{"formula": "C12H8N4Nd2O14", "sg": "C2/c, #15", "xc": "r2SCAN+rVV10 shifted to the HSE06 gap", "refractive index at 589 nm (at 8° from a)": 1.59, "refractive index at 589 nm (along b)": 1.77, "refractive index at 589 nm (nearly perpendicular to the ab plane)": 1.83}
{"formula": "CsKAu2Se2", "sg": "Amm2", "xc": "r2SCAN+rVV10", "electron effective mass [m_e]": 0.45}
{"formula": "Rb6RuF12", "sg": "R-3, #148", "xc": "r2SCAN meta-GGA", "volume [Å³/atom]": 24.3}
{"formula": "CsCuCl2", "sg": "R-3m, #166", "xc": "r2SCAN+rVV10 shifted to the HSE06 gap", "refractive index at 589 nm (across c)": 1.48, "refractive index at 589 nm (along c)": 1.55}
{"formula": "Na2LiIrO4", "sg": "P2/m, #10", "xc": "HSE06 hybrid DFT", "sizes of the largest moments within atomic spheres (Ir) [μB]": 0.82, "sizes of the largest moments within atomic spheres (O) [μB]": 0.32}
{"formula": "LaAuAl", "sg": "Pnma, #62", "xc": "r2SCAN meta-GGA", "states at Fermi level with spin-orbit coupling [per eV per atom]": 0.79}
{"formula": "Li2SnGeBr6", "sg": "R3", "xc": "r2SCAN+rVV10", "electron effective mass [m_e]": 1.10}
{"formula": "beta-HgCrO4", "xc": "r2SCAN shifted to the HSE06 gap", "calculated onset above band gap [eV]": 0.40, "onset of direct absorption at 10 per μm [eV]": 3.61, "direct absorption at 589 nm [per μm]": 0.00, "efficiency of an ideal solar cell 0.5 μm thick by direct absorption [%]": 3.2}
{"formula": "V6WRe", "sg": "P4/mmm, #123", "xc": "r2SCAN meta-GGA", "mean Bader basin volume (V) [Å³]": 11.0, "mean Bader basin volume (W) [Å³]": 21.2, "mean Bader basin volume (Re) [Å³]": 22.1}
{"formula": "Dy2Ni3B6", "sg": "Cmmm, #65", "xc": "r2SCAN meta-GGA", "elastic constant (C11) [GPa]": 365, "elastic constant (C12) [GPa]": 118, "elastic constant (C13) [GPa]": 114, "elastic constant (C22) [GPa]": 423, "elastic constant (C23) [GPa]": 92.7, "elastic constant (C33) [GPa]": 359}
{"formula": "Ba2BiPdO6", "sg": "C2/m, #12", "xc": "r2SCAN meta-GGA", "shear modulus [GPa]": 29.8, "Young's modulus [GPa]": 81.2, "Poisson ratio": 0.36, "density [g/cm³]": 7.05, "hydrostatic bulk modulus [GPa]": 90.9, "universal anisotropy index": 4.1}
{"formula": "ZnTeO4", "sg": "Pbcn, #60", "xc": "HSE06 hybrid DFT", "calculated band gap [eV]": 2.43}